[scalar-relativistic CCSD(T)] neutral Mn atom interacting with a neutral Te atom in vacuum, vs. Ecm, classical scattering on the repulsive part of V(r), lowest state found (remark: not checked against measurements; less sure, as one determinant describes the pair poorly): transport cross-section σtr at E = 100 eV = 4.60 Å², transport cross-section σtr at E = 300 eV = 2.85 Å², transport cross-section σtr at E = 1000 eV = 1.49 Å², transport cross-section σtr at E = 3000 eV = 0.784 Å²
[DD-PBE0 on HSE06 geometries] InGaZnO₄ [P2/m, monoclinic], Al_Ga–Zn_Ga pair, Ga and Zn ordered in rows, charge 0, spin 1/2, about Cs symmetry, nucleus: O with 1 Al at 1.88 Å and 3 In at 2.23 to 2.27 Å, 2.6 Å from the atom with the most spin: isotropic ¹⁷O hyperfine constant A_iso = -6.34 MHz, ¹⁷O anisotropic HFCC A_aniso (A∥ = A_iso + 2A_aniso) = -9.32 MHz, CQ(¹⁷O) = -1.23 MHz, spin-up minus spin-down electron count in the atom's Voronoi cell = 0.052 electrons
[PBE0-D3(BJ)] gaseous V(iPr)4: dipole moment = 0.00 D, highest occupied molecular orbital eigenvalue, ε_HOMO = -5.95 eV, theoretical ΔE_HOMO-LUMO = 4.38 eV, ZPE = 962.5 kJ mol⁻¹, standard absolute molar entropy, 298 K = 631 J/(mol K), harmonic frequency of the strongest IR band = 3007 1/cm
[optB88-vdW//rev-vdW-DF2] the reaction 6 Al(C2H5)3(g) + 1/2 [ScCl3]2(g) → Al3Sc(s) + 3 Al(C2H5)2Cl(g) + 12 C2H4(g) + 6 H2(g) (remark: this method missed its lab check, putting depositions too far uphill): electronic energy change of the reaction, ΔE = 10.71 eV, free energy change of the reaction at 200 °C, 1 bar of each gas = 0.21 eV, free energy change of the reaction at 300 °C, 1 bar of each gas = -1.63 eV, free energy change of the reaction at 400 °C, 1 bar of each gas = -3.46 eV
[r2SCAN] amorphous phase of In-Ga-Zn-O with 2:2:1 cation stoichiometry, O atom (bonded to 2 In and 1 Ga; to 1 In and 2 Ga without the defect; 3.32 Å from the defect) at interstitial H (charge -1; as a hydroxyl; nearest metals Zn at 2.5 Å, In at 2.6 Å, In at 2.6 Å, Zn at 2.9 Å and Ga at 3.0 Å) (remark: not checked against measurements; a learned potential made the glass; metals trap two of the electrons, and in HSE06 such forms are almost never as stable as charge +1; includes a lasting rearrangement of the glass; without the cell's charged background, about 0.2 eV higher per unit of positive charge; with the core hole its sign may differ): initial-state O 1s core-level shift (CLS) from the mean O binding energy in the defect-free film = -0.65 eV, ΔEB(O 1s, initial state) with respect to the same site in the defect-free cell = -0.99 eV
[r2SCAN ΔSCF on r2SCAN+rVV10 geometries] clean (1̄11) face of ZrO₂ in the monoclinic phase, Si atom (bonded to N and 3 C) of intact adsorbed SiMe3(NMe2), coverage = 0.75/nm2 (remark: its lab check passed, but had no case like this): Si 2p3/2 core-electron binding energy (CEBE) from the adsorbate-free substrate's vacuum level on a scale anchored to one measured line = 106.11 eV
[B2GP-PLYP-D3(BJ)//ωB97X-D3(BJ)] gas-phase dissociative electron attachment e⁻ + InCl(OEt) → In(OEt)⁻ + Cl (remark: not checked against measurements): thermochemical onset at 0 K = 1.81 eV
[HSE06 on r2SCAN+rVV10 geometries] m-HfO₂ (001) slab in vacuum (P21/c, 6 cation layers), HF uptake: 1 per 26 Å² per face (remark: not checked against measurements): surface energy γ (mean of both faces, relative to the crystal and free HF at 0 K) = 0.2 J/m^2, total energy referenced to the bulk monoclinic (P21/c) crystal and isolated HF molecules at T = 0 K = 47.9 meV per cation, integral adsorption energy per HF, starting from the uncovered film (negative for exothermic uptake) = -2.365 eV
[RPBE + harmonic transition-state theory on rescaled rev-vdW-DF2 geometries and vibrations] inward hopping of H at the Pd (100) facet, 1.6 × 10¹⁴ H atoms/cm², from the preferred subsurface site in the top 2.15 Å to the preferred site 2.15–4.3 Å deep, tunneling not included: base-10 logarithm of the rate constant in s⁻¹ at 200 °C = 10.9, base-10 logarithm of the rate constant in s⁻¹ at 300 °C = 11.3, base-10 logarithm of the rate constant in s⁻¹ at 400 °C = 11.6
[r2SCAN on r2SCAN+rVV10 geometries] β-Si₃N₄ (0001) surface without adsorbates, C atom (in CH3; bonded to 3 H, and to Si of the surface) of reacted CH4 (split into CH3 (on Si) and H (on N)), coverage = 0.67/nm2 (remark: the surface is metastable, as it has a lower form; other products may be lower): Bader atomic charge q(C) in the electronic ground state = -0.71 e, Bader charge of C with the core hole (hole charge included) = -1.42 e, screening electrons gained by the adsorbate with the core hole (Bader count, which overstates charge transfer) = 0.24
[r2SCAN+rVV10//rev-vdW-DF2] the reaction MoH((CH3)3CN)2Cl* → Mo((CH3)3CN)2Cl* + H* on Mo(110) (remark: the same calculation in rev-vdW-DF2 missed its lab check; a ligand is bound by another atom than usual): activation energy from the adsorbed reactant = 0.54 eV
[rev-vdW-DF2] atomic Cl adsorbed on Si-terminated NiSi2(111) (remark: this method missed its lab check): adsorption energy, with more negative values meaning stronger binding = -3.57 eV, formation energy referenced to gas-phase HCl and H₂ = -1.30 eV
[ωB97M-V/SMD//B3LYP-D4] HF-mediated Si–O bond scission in aqueous Si(OH)₃-OHf(OH)₃ (a molecular model of hafnium silicate), associative attack at 1 molar etchant, with 3 more water molecules included explicitly (remark: this method missed its lab check; includes the metal's uptake of water; the metal may hold too few waters; forms with a further bridge, which can be much lower, were left out): free energy of the pre-reaction complex with respect to the isolated reactants at 25 °C = -62.3 kJ mol⁻¹, Gibbs free energy change at 25 °C from the separated reactants to transition state 1 (Si-F bond-forming step) = -21.0 kJ mol⁻¹, Gibbs energy change from the separated reactants to the first intermediate (adduct) at 25 °C = -28.9 kJ mol⁻¹, G(TS2, 2 H transfers) − G(separated reactants) at 25 °C = 1.3 kJ mol⁻¹, ΔG(IM2) relative to isolated reactants (adduct, T = 25 °C) = -44.8 kJ mol⁻¹, Gibbs free energy of TS3 (Si-O bond cleavage) relative to the separated reactants at 25 °C = -15.9 kJ mol⁻¹
[HSE06] corundum (Al₂O₃), Pdᵢ defect (remark: a further charge may be stable; a lower state may be missing; the guest may have taken a host atom's site; this method missed its lab check): highest stable charge state = 4 e
[LAK on r2SCAN+rVV10 geometries] phosphorus-doped 2H-MoSe₂ (P63/mmc) at a doping level of 5.0×10²⁰ atoms/cm³ (1.56% Se-site substitution), bulk layered compound, periodic impurities in the neutral charge state, lattice vectors from r2SCAN+rVV10 before doping, SOC off (remark: not checked against measurements; the sampled k-points may miss some valleys): EV − EF (undoped host with the same number of holes in jellium) = 0.243 eV
[RPBE on r2SCAN geometries] TiC [Fm-3m], Ru migration by the interstitial mechanism (remark: not checked against measurements): migration energy for three-dimensional diffusion = 1.28 eV, highest saddle-point energy along the Ru diffusion path relative to bulk Ru = 8.57 eV
[LAK on r2SCAN geometries] amorphous In-Ga-Zn oxide (In:Ga:Zn = 1:3:6), O atom (neighbours Zn at 2.09 Å (which has 4 O), Ga at 2.12 Å (4 O), In at 2.16 Å (5 O), Zn at 2.32 Å (5 O); 2.39 Å from the defect) at an O vacancy (charge +1; the missing O was bonded to 2 Ga and 1 Zn; nearest metals Ga at 1.5 Å, Ga at 1.6 Å, Zn at 3.0 Å, Zn at 3.1 Å and Zn at 3.5 Å) (remark: a learned potential made the glass; this form is never the stable one in HSE06): site-projected s spin magnetisation (PAW sphere) = 0.011 electrons, p component of the local spin magnetization in the PAW sphere = 0.084 electrons
[r2SCAN + spin-orbit coupling + Boltzmann transport with a constant mean free path] LaRuGe3 [I4mm], r2SCAN structure (remark: the same calculation in r2SCAN missed its lab check): 295 K Hall concentration (unsigned, from the mean Hall coefficient) = 9.17 ×10²² cm⁻³, Hall mobility μH at 295 K per nanometer of mean free path = 0.368 cm² V⁻¹ s⁻¹
[dielectric-dependent r2SCAN hybrid on r2SCAN geometries] Si [Fd-3m], interstitial La at the 30° Shockley partial, Burgers vector 1/6⟨112⟩, line along ⟨110⟩, glide plane (111), core structure: glide set, with its core atoms paired along the line, one defect per 15.4 Å of line (remark: the same calculation in r2SCAN missed its lab check): segregation energy to the dislocation for charge state +1, sign chosen so that positive means attraction = 3.65 eV
[r2SCAN] amorphous phase of In-Ga-Zn-O with 1:1:4 cation stoichiometry, O atom (of a hydroxyl; neighbours Zn at 2.06 Å (which has 3 O), In at 2.27 Å (6 O), In at 2.34 Å (6 O); H at 0.968 Å; 0.97 Å from the defect) at interstitial H (charge -1; as a hydroxyl; nearest metals Zn at 2.3 Å, In at 2.6 Å, Ga at 2.7 Å, In at 2.8 Å and Ga at 2.8 Å) (remark: such values missed their lab check; a learned potential made the glass; it may ionize in a larger cell; metals trap two of the electrons, and in HSE06 such forms are almost never as stable as charge +1): ¹⁷O quadrupole coupling C_Q (eQV_zz/h) = -6.34 MHz, asymmetry ηQ of the quadrupole coupling tensor = 0.57
[LAK on r2SCAN geometries] amorphous phase of In-Ga-Zn-O with 1:4:1 cation stoichiometry, O atom (bonded to 3 Ga; 4.00 Å from the defect) at interstitial H (charge +1; as a hydroxyl; nearest metals In at 2.5 Å, In at 2.7 Å, Ga at 3.0 Å, In at 3.2 Å and In at 3.3 Å) (remark: such values missed their lab check; a learned potential made the glass): ¹⁷O quadrupole coupling C_Q (eQV_zz/h) = 5.19 MHz
[r2SCAN] amorphous phase of In-Ga-Zn-O with 3:1:1 cation stoichiometry, O atom (bonded to 3 In and 1 Zn; 3.90 Å from the defect) at interstitial H (charge +1; as a hydroxyl; nearest metals In at 2.6 Å, In at 2.6 Å, In at 3.0 Å, Ga at 3.2 Å and In at 3.8 Å) (remark: such values missed their lab check; a learned potential made the glass): ¹⁷O quadrupole coupling C_Q (eQV_zz/h) = -1.96 MHz, asymmetry ηQ of the quadrupole coupling tensor = 0.11
[binary-encounter-Bethe (BEB) theory on Hartree-Fock orbitals with an ωB97M-V threshold] gaseous BH2(NEtMe), name: (ethylmethylamino)borane (remark: not checked against measurements): Maxwellian electron-impact ionization rate coefficient at Te = 2 eV = 2.2e-16 m³/s, Maxwellian electron-impact ionization rate coefficient at Te = 3 eV = 1.9e-15 m³/s, Maxwellian electron-impact ionization rate coefficient at Te = 5 eV = 1.4e-14 m³/s, Maxwellian electron-impact ionization rate coefficient at Te = 10 eV = 7.9e-14 m³/s
[binary-encounter-Bethe (BEB) theory on Hartree-Fock orbitals with an ωB97M-V threshold] gaseous Zr(vinyl)(OMe)3, name: trimethoxo(vinyl)zirconium (remark: not checked against measurements; Hartree-Fock's electronic state may differ from DFT's): maximum total electron-impact ionization cross section = 21.6 Å², electron kinetic energy at the ionisation cross-section peak (E_peak) = 82 eV